Simulation summary

r2SCAN meta-GGA run on amorphous indium-gallium oxide (2:1 In:Ga), In atom (bonded to 5 O; 3.62 Å from the defect) at an O vacancy (charge +2; the missing O was bonded to 1 In and 2 Ga; nearest metals Ga at 2.1 Å, In at 2.2 Å, Ga at 2.6 Å, Ga at 2.8 Å and In at 3.6 Å) (remark: such values missed their lab check, which had only other elements; a learned potential made the glass; includes a lasting rearrangement of the glass; the sign means little, as η is near 1) finished: quadrupole coupling constant C_Q of ¹¹⁵In = -307 MHz, EFG asymmetry parameter η = 0.90
r2SCAN meta-GGA run on amorphous mixed oxide of indium, gallium and zinc in the atomic proportions 3:2:1, In atom (with a share of the trapped electrons; neighbours O at 2.15, 2.17, 2.29 and 2.44 Å; nearest metal Zn at 2.75 Å; 3.81 Å from the defect) at interstitial H (charge -1; as a hydroxyl; nearest metals Zn at 2.4 Å, Ga at 2.4 Å, Ga at 2.5 Å, Ga at 2.7 Å and In at 2.9 Å) (remark: such values missed their lab check, which had only other elements; a learned potential made the glass; metals trap two of the electrons, and in HSE06 such forms are almost never as stable as charge +1; includes a lasting rearrangement of the glass) finished: quadrupole coupling constant C_Q of ¹¹⁵In = -234 MHz, EFG asymmetry parameter η = 0.12
r2SCAN meta-GGA run on amorphous indium-gallium oxide (3:1 In:Ga), In atom (with a share of the trapped electrons; neighbours O at 2.17, 2.17, 2.25 and 2.33 Å; nearest metal In at 2.91 Å; 2.66 Å from the defect) at an O vacancy holding one H (charge -1; as H on metal; the missing O was bonded to 3 In and 1 Ga; nearest metals In at 1.9 Å, In at 2.0 Å, Ga at 2.1 Å, In at 2.7 Å and Ga at 3.7 Å) (remark: such values missed their lab check, which had only other elements; a learned potential made the glass; it may ionize in a larger cell; metals trap two of the electrons, and in HSE06 such forms are almost never as stable as charge +1) finished: quadrupole coupling constant C_Q of ¹¹⁵In = -186 MHz, EFG asymmetry parameter η = 0.22
LAK on r²SCAN geometries run on amorphous indium-zinc oxide (5:1 In:Zn), In atom (bonded to 5 O; to 6 O without the defect; 3.43 Å from the defect) at an O vacancy (charge +2; the missing O was bonded to 4 In; nearest metals In at 2.3 Å, In at 2.7 Å, In at 2.7 Å, In at 2.8 Å and In at 3.4 Å) (remark: such values missed their lab check, which had only other elements; a learned potential made the glass; the sign means little, as η is near 1) finished: quadrupole coupling constant C_Q of ¹¹⁵In = 253 MHz
HSE06 on r²SCAN geometries run on amorphous indium-zinc oxide (2:1 In:Zn), In atom (bonded to 5 O; 2.53 Å from the defect) at an O vacancy with one H 3.8 Å away (charge -1; as H on metal; the missing O was bonded to 3 In and 1 Zn; the metals nearest to the vacant site are Zn at 1.8 Å, In at 1.8 Å, In at 2.2 Å, Zn at 2.9 Å and In at 3.2 Å) (remark: such values missed their lab check, which had only other elements; a learned potential made the glass; it may ionize in a larger cell; metals trap two of the electrons, and in HSE06 such forms are almost never as stable as charge +1; the sign means little, as η is near 1) finished: quadrupole coupling constant C_Q of ¹¹⁵In = 77 MHz